Simulation summary

Crystal	Symmetry	System	Functional	Remark	Base-10 logarithm of the solid solubility of iodine at 100 °C in atoms per matrix atom	Base-10 logarithm of the solid solubility of iodine at 400 °C in atoms per matrix atom	Base-10 logarithm of the solid solubility of iodine at 800 °C in atoms per matrix atom
Rh	Fm-3m	interstitial I, under 1 bar each of HI and H2, if no compound forms	PBEsol on rescaled r²SCAN geometries	not checked against measurements; the small cell strains the interstitial, raising its energy	-123.3	-70.6	-46.0